DFT results

| Compound | Symmetry | System | Theory | Remark | Result |
|---|---|---|---|---|---|
| tetragonal SrCaRu<sub>2</sub>O<sub>6</sub> | P4/mmm | - | LDA (VWN) | - | magnetic moment per atom 0.3 μB per atom |
| trigonal Co<sub>8</sub>NiAg | P3m1 | (11-20) in-plane biaxial strain of +2% | r²SCAN | - | magnetic moment per atom 1.5 μB per atom |
| CaGeTe2 | Fd-3m | - | HSE06 | - | formation energy per atom -0.9 eV atom⁻¹ |
| CsLaS2 | R-3m | +1.6% biaxial strain in the (11-20) plane | TASK | doubtful | electron band mass 0.77 m0 |
| triclinic C<sub>18</sub>H<sub>16</sub>Cl<sub>2</sub>N<sub>4</sub>O<sub>2</sub>Se<sub>2</sub> | P-1 | - | HSE06+BSE | - | lowest direct exciton binding energy 1.435 eV |
| CS2 | P42/mnm | at 1.5 GPa | rVV10 | - | atomic volume 23 Å³ per atom |
| rhombohedral AgTlO<sub>2</sub> | R-3m | - | PBEsol | without LO-TO splitting | highest-frequency Γ mode without LO–TO splitting 532 1/cm |
| orthorhombic Cs<sub>2</sub>Na<sub>2</sub>ZrSe<sub>4</sub> | C222 | - | optB88-vdW | - | formation energy per atom -1.5 eV atom⁻¹ |
| tetragonal ZrIrAs | P4/nmm | - | PET-OMat-S (machine-learned potential) | - | atomic volume 21 Å³ per atom |
| tetragonal Ag<sub>7</sub>Pd<sub>2</sub> | I4/mmm | same cell size and shape as Ag<sub>7</sub>Cu<sub>2</sub> | PBEsol | - | computed band gap E<sub>g</sub> 0.0 eV |
| C4H10Se | P21 | at 2 GPa | rVV10 | doubtful | m<sub>h</sub>* (harmonic average over directions) 4.315 m0 |
| rhombohedral MgHg<sub>2</sub>Be<sub>2</sub>Te<sub>5</sub> | R3m | pressurized to 3 GPa | r²SCAN | - | a 4.269 angstrom; cell parameter along the c axis 107.0 angstrom; crystallographic density D<sub>x</sub> 6.380 g/cm^3; average nearest-neighbor distance ⟨d<sub>NN</sub>⟩ 2.560 angstrom; minimum distance from Mg to its nearest neighbors 2.684 angstrom; distance from Mg to its farthest first-shell neighbor 2.735 angstrom |